DFT results

formula & space group & system & theory & result \\
\hline
WMoS$_2$Te$_2$ & P3m1, no. 156 & neutral tungsten-on-molybdenum antisite, 24-atom cell & r2SCAN+rVV10 & calculated largest energy gap near the Fermi level 0.523 eV; calculated energy gap between occupied and unoccupied states 0.523 eV \\
AgAs$_2$(001) surface & Pnnm, no. 58 & 11.3 Å film & DFT-PBEsol & E$_{vac}$ − E$_F$ 4.25 eV \\
BiTaSe$_4$ & - & freestanding sheet & DFT-PBE & E$_{vac}$ − E$_F$ 5.53 eV \\
WMoS$_3$Te & P3m1, no. 156 & - & PBE+D3(BJ) & lattice parameter a 3.228 Å; c-axis lattice parameter 12.51 Å \\
WSSe & Pm, no. 6 & - & r2SCAN+D3(BJ)-ATM & formation enthalpy -0.80 eV/atom \\
InAlO$_3$ & C2/m, no. 12 & - & MACE-MPA-0 (machine-learned potential) & formation enthalpy -2.42 eV/atom \\
HfPtSi & Pnma, no. 62 & silver substitutional on platinum, 25% Ag & DFT-PBEsol & lattice parameter a 6.529 Å; lattice constant b 3.894 Å; c-axis lattice parameter 7.534 Å; average bond length at the dopant site (12 nearest neighbors) 2.843 Å; atomic volume change ΔΩ/Ω$_0$ 1.359 % \\
TaNbO5 & Immm & W substituting for Nb, 1 in 4 & DFT-PBE & lattice parameter a 3.851 Å; lattice constant b 7.753 Å; c-axis lattice parameter 13.15 Å; average bond length at the dopant site (5 nearest neighbors) 1.908 Å; atomic volume change ΔΩ/Ω$_0$ -0.529 % \\